First-principles data

DFT (PBEsol) run on bcc Ba, at p = 4.5 GPa finished: lattice constant a = 4.371 Å, density = 5.460 g/cm³, mean distance to the nearest neighbour = 3.786 Å, shortest distance from Ba to its first shell of neighbours = 3.786 Å, longest distance from Ba to its first shell of neighbours = 3.786 Å, change in volume = -28.05 %; vs experimental value: Ba (bcc, Im-3m) at ambient pressure: a = 5.01 Å (298 K), density 3.59 g/cm³ (293 K, X-ray diffraction)
DFT (r2SCAN) run on cubic K3Bi in Fm-3m finished: lattice constant a = 8.606 Å, density = 3.400 g/cm³, mean distance to the nearest neighbour = 3.727 Å, shortest distance from K to its first shell of neighbours = 3.727 Å, longest distance from K to its first shell of neighbours = 3.727 Å; vs experimental value: a = 8.805 Å (BiF3 type, high-temperature phase, above 673 K); K3Bi (hexagonal, P63/mmc): density 2.98 g/cm³ (calculated density)
DFT (PBEsol) run on scandium indium nitride ScInN2 in P-4m2, ε_[001] = -1.2%, uniaxial finished: lattice constant a = 3.511 Å, lattice constant c = 4.777 Å, density = 5.296 g/cm³, mean distance to the nearest neighbour = 2.105 Å, shortest distance from N to its first shell of neighbours = 2.087 Å, longest distance from N to its first shell of neighbours = 2.160 Å
DFT (PBEsol) run on intermetallic NbMo3 in Cmmm finished: lattice constant a = 3.159 Å, lattice constant b = 4.480 Å, lattice constant c = 8.938 Å, density = 9.997 g/cm³, mean distance to the nearest neighbour = 2.703 Å
DFT (PBEsol) run on intermetallic PtCu3 in Pm-3m, under biaxial strain of -0.75% in the (111) plane finished: lattice constant a = 3.657 Å, density = 13.10 g/cm³, mean distance to the nearest neighbour = 2.574 Å, shortest distance from Cu to its first shell of neighbours = 2.574 Å, longest distance from Cu to its first shell of neighbours = 2.598 Å, strain normal to the (111) plane = 0.670 %; vs experimental value: unstrained PtCu3 (cubic, Pm-3m): a = 3.717 Å
DFT (r2SCAN) run on AlB2N2P in P3m1, under biaxial strain of -3% in the (0001) plane finished: lattice constant a = 2.898 Å, lattice constant c = 7.490 Å, density = 3.280 g/cm³, mean distance to the nearest neighbour = 1.643 Å, shortest distance from Al to its first shell of neighbours = 1.817 Å, longest distance from Al to its first shell of neighbours = 1.817 Å
DFT (PBEsol) run on w-BN in P6_3mc, at p = 3 GPa finished: lattice constant a = 2.536 Å, lattice constant c = 4.195 Å, density = 3.528 g/cm³, mean distance to the nearest neighbour = 1.556 Å, shortest distance from N to its first shell of neighbours = 1.556 Å, longest distance from N to its first shell of neighbours = 1.571 Å; vs experimental value: BN (wurtzite, P63mc) at ambient pressure: a = 2.55 Å (300 K), density 3.487 g/cm³
DFT (PBEsol) run on zinc-blende CuCl finished: lattice constant a = 5.296 Å, density = 4.428 g/cm³, mean distance to the nearest neighbour = 2.293 Å, mean distance from Cl to its 4 nearest neighbours = 2.293 Å; vs experimental value: a = 5.416 Å (nantokite), density 4.19 g/cm³